Simulation summary

Crystal, Space group, Case, Method, Minimum optical phonon frequency ω_min at the Γ point (imaginary modes negative) [1/cm]
Y6InAlN8, "C2/m, no. 12", uniaxial strain ε = +0.75% along [100], PBEsol, -34.23